{"compound": "TiN(111), with a full layer of O in the places of the next N, and H on one O in three, carrying the product of O-H* + Ru(EtCp)(NC4H4) → O-Ru(EtCp)* + pyrrole", "system": "reaction Ru(EtCp)* + H2 → RuH* + EtCpH, 0.93 nm² periodic slab model", "method": "rev-vdW-DF2//r²SCAN+rVV10", "remark": "not checked against measurements; the precursor's own reaction is doubtful", "reaction energy between isolated reactants and isolated products [eV]": 2.65}
{"compound": "W(110) (clean surface)", "system": "reaction C4H9S* + H2 → BuSH + H* at a full inhibitor layer of butanethiol (bound by BuSH → C4H9S* + ½ H2; 6.1 per nm²), 1.48 nm² periodic slab model", "method": "RPBE//r²SCAN+rVV10", "remark": "r2SCAN+rVV10 missed its lab check on layers' densities and losses", "reaction energy from the separated reactants to the adsorbed products [eV]": 1.15, "reaction energy between isolated reactants and isolated products [eV]": 0.39, "byproduct desorption energy, E_des [eV]": -0.76}